Simulation summary

DFT-r2SCAN predicts that Mg5Rh6Bi (space group Cmmm) has a lattice constant a of 4.433 Å, a lattice constant b of 13.26 Å, a lattice constant c of 6.254 Å, a density of 8.562 g/cm³, a mean distance to the nearest neighbour of 2.679 Å and a shortest distance between two atoms of 2.657 Å.
DFT-r2SCAN predicts that Au_Cu (site 4 of 4) in Cu11Al (space group P-62m) (1 of 33 replaced) has a lattice constant a of 4.425 Å, a lattice constant c of 8.376 Å, a mean distance from the doped site to its 12 nearest neighbours of 2.608 Å and a change in volume per atom of 1.633 %.
DFT-r2SCAN gives Ga7AlN6P2 (space group Pm) a lattice constant a of 5.455 Å, a lattice constant b of 6.661 Å and a lattice constant c of 5.826 Å.
DFT-r2SCAN predicts that Ca_Mg (site 1 of 2) in Mg3HfZr12 (space group P4/mmm) (1 of 6 replaced) has a lattice constant a of 4.527 Å, a lattice constant c of 17.99 Å, a mean distance from the doped site to its 12 nearest neighbours of 3.246 Å and a change in volume per atom of 1.511 %.
DFT-r2SCAN gives Sn_Al in MgSc2Ru4Al (space group P4/mmm) (1 of 4 replaced) a lattice constant a of 4.428 Å, a lattice constant c of 6.276 Å, a mean distance from the doped site to its 8 nearest neighbours of 2.733 Å and a change in volume per atom of 1.401 %.
DFT-r2SCAN predicts that In5GaP2As4 (space group P3m1) has a lattice constant a of 4.221 Å and a lattice constant c of 20.71 Å.
DFT-r2SCAN gives Ti2ZnSn (space group P4/mmm) a lattice constant a of 4.053 Å and a lattice constant c of 4.151 Å.
DFT-r2SCAN predicts that Al_Pt in MgHfPtZn (space group F-43m) (12.5% Al-doped) has a lattice constant a of 6.480 Å, a mean distance from the doped site to its 8 nearest neighbours of 2.862 Å and a change in volume per atom of 0.779 %.